ordered SrZr0.5Ti0.5O3 in P4/mmm
functional: DFT (r2SCAN)
median of the energy distribution of optical transitions: 7.615 eV

Tl6WO12 in R-3
functional: DFT (PBEsol)
median of the energy distribution of optical transitions: 3.824 eV

ZnTe in P4_2/mnm, shear strain of +4.5% between the [110] and [001] directions
functional: PBEsol+U
median of the energy distribution of optical transitions: 4.308 eV
strain-induced change in total energy: 3.353 meV atom⁻¹
shear stress σs: 0.821 GPa

SrPbGeSe4 in Ama2, shear strain of +3.6% between the [100] and [010] directions
functional: DFT (PBEsol)
median of the energy distribution of optical transitions: 3.776 eV
strain-induced change in total energy: 1.337 meV atom⁻¹
shear stress σs: 0.458 GPa

cinnabar-type HgSe in P3_221, shear strain of +1.2% between the [11-20] and [1-100] directions
functional: G0W0+BSE
median of the energy distribution of optical transitions: 3.988 eV

RbKNaSb in P63mc
functional: DFT (r2SCAN)
median of the energy distribution of optical transitions: 3.215 eV

PbSnO2 in Pmmn, on the lattice of BaSnO2
functional: rev-vdW-DF2
median of the energy distribution of optical transitions: 4.089 eV

CsCl-type SrTe in Pm-3m, at 3 GPa
functional: DFT (LDA)
median of the energy distribution of optical transitions: 4.105 eV

KAgPtF6 in P312
functional: DFT (r2SCAN)
median of the energy distribution of optical transitions: 7.508 eV

Y2ZnSnO6 in C2/m, at 7.5 GPa
functional: DFT (PBEsol)
median of the energy distribution of optical transitions: 8.355 eV

Rb2Ag2ZrSe4 in C222, pressurized to 2 GPa
functional: LAK
median of the energy distribution of optical transitions: 5.634 eV

rocksalt MgTe, uniaxially strained by +0.5% along [001]
functional: HSE06+BSE
median of the energy distribution of optical transitions: 4.262 eV